ZnF3 (Pm-3m); DFT (r2SCAN); imaginary part of the interband dielectric function at 3 eV: 0.13; imaginary part of the interband dielectric function at 5 eV: 0.03
tetragonal SrMgPt (P4/nmm); DFT (r2SCAN); Bader partial charge averaged over Sr sites: 1.30 e; Bader partial charge averaged over Mg sites: 1.47 e; Bader partial charge averaged over Pt sites: -2.78 e
tetragonal BaInBi₂ (P4/mmm); r2SCAN+rVV10; G: 21.0 GPa; Young's modulus: 53.5 GPa; Poisson ratio: 0.27; ρ: 8.54 g/cm^3; bulk modulus: 39.5 GPa; universal anisotropic index: 0.23
tetragonal MnCoZn₂ (I4/mmm); DFT (r2SCAN); ratio of bulk modulus to shear modulus: 1.85; longitudinal speed of sound: 5.08 km/s; speed of sound (transverse waves): 2.85 km/s; average speed of sound: 3.17 km/s; TD: 403 K; minimum lattice thermal conductivity: 1.1 W/(m·K)